Calculated properties

With DFT (r2SCAN), we obtain for RbBr (Pm-3m, No. 221) a calculated minimum direct band gap of 5.304 eV. Experimentally, RbBr (rocksalt, Fm-3m) has a band gap of 7.4 eV.
Calculations on Tl3BiSe3 (R3m) with GLLB-SC yield a calculated minimum direct band gap of 1.982 eV.
Calculations on zinc blende AlSb (+3% biaxial strain in the (001) plane, other dimensions held) with GW (G0W0 from PBE) yield a calculated minimum direct band gap of 1.548 eV. When unstrained AlSb (F-43m) is measured, the smallest direct gap is 2.22 eV (300 K, optical).
Calculations on B1 BaS with DFT (PBE) yield a calculated minimum direct band gap of 2.325 eV. When BaS (Fm-3m) is measured, the smallest direct gap is 3.94 eV (NaCl structure, 2 K, at X).